With r2SCAN+rVV10, we obtain for cubic Ge(110) on top of cubic Rb3AuO(110) a work of separation W_sep of 0.68 J m-2 and a minimum distance across the interface d_min of 2.50 Å.
With r2SCAN+rVV10, we obtain for cubic Si(100) on top of tetragonal SmSF(001) a work of separation W_sep of 1.16 J m-2, a minimum distance across the interface d_min of 2.34 Å and an interface dipole potential step ΔV of 0.46 eV.
Calculations on cubic MgCu2(111) on top of trigonal ZrSe2(0001) with r2SCAN+rVV10 (remark: this method failed a lab check: work of separation) yield a work of separation W_sep of 1.09 J m-2.
With r2SCAN+rVV10, we obtain for Fm-3m PrH2(111) on Fm-3m AgCl(111) (remark: this method failed a lab check: work of separation) a work of separation W_sep of 1.07 J m-2.
Calculations on Fd-3m HfMo2(100) on I41/a SrZnF4(001) with r2SCAN+rVV10 (remark: this method failed a lab check: work of separation) yield a work of separation W_sep of 1.98 J m-2.
Calculations on the TiSi(001)–Au(111) interface with r2SCAN+rVV10 yield a work of separation W_sep of 2.71 J m-2, a wetting angle of 0 deg and an equilibrium interface separation deq of 1.77 Å.
Calculations on MoCoTeO6 (2L) with r2SCAN+rVV10 yield an ideal work of separation of 0.542 J m-2, an interfacial shear stiffness of 47.4 GPa/nm and a van der Waals gap (nucleus to nucleus) of 1.274 Å.
Calculations on tetragonal W5Si3(100) on top of orthorhombic VB(010) with r2SCAN+rVV10 yield a work of separation W_sep of 4.18 J m-2, a minimum distance across the interface d_min of 2.15 Å and a ΔΦ (film relative to the substrate) of 0.45 eV.
Calculations on orthorhombic Sn2S3(001) on top of trigonal CaI2(0001) with r2SCAN+rVV10 yield a work of separation W_sep of 0.17 J m-2, a minimum distance across the interface d_min of 3.70 Å and an interface dipole potential step ΔV of 0.19 eV.
With r2SCAN+rVV10, we obtain for orthorhombic SrGd2O4(100) on top of trigonal BiPO4(0001) a work of separation W_sep of 1.79 J m-2, a minimum distance across the interface d_min of 2.11 Å and an interface dipole potential step ΔV of -3.04 eV.
With r2SCAN+rVV10, we obtain for cubic Cu(100) on top of orthorhombic YAlO3(100) (remark: this method failed a lab check: work of separation) a work of separation W_sep of 1.25 J m-2.
Calculations on orthorhombic K2PtS2(011) on top of cubic LuNiSb(110) with r2SCAN+rVV10 yield a work of separation W_sep of 1.04 J m-2, a minimum distance across the interface d_min of 2.20 Å and an interface dipole potential step ΔV of -2.01 eV.
Calculations on P63/mmc Ta4AlC3(0001) on P-3m1 Sb2Te(0001) with r2SCAN+rVV10 yield a work of separation W_sep of 1.82 J m-2, a minimum distance across the interface d_min of 2.73 Å and a ΔΦ (film relative to the substrate) of 0.59 eV.
With r2SCAN+rVV10, we obtain for I4/mmm Ba2ZnN2(001) on Pnma LaYO3(100) a work of separation W_sep of 0.77 J m-2, a minimum distance across the interface d_min of 2.44 Å and an interface dipole potential step ΔV of -0.89 eV.
Calculations on Ti(0001) on HfSiO4(100) (zircon structure) with r2SCAN+rVV10 (remark: this method failed its lab check) yield a work of separation W_sep of 1.99 J m-2, a work of adhesion Wad (at most 2γ_metal) of 1.99 J m-2 and a wetting angle of 100 deg.
Calculations on orthorhombic Nb2C(100) on top of rhombohedral KSmS2(10-11) with r2SCAN+rVV10 (remark: this method failed a lab check: work of separation) yield a work of separation W_sep of 1.42 J m-2.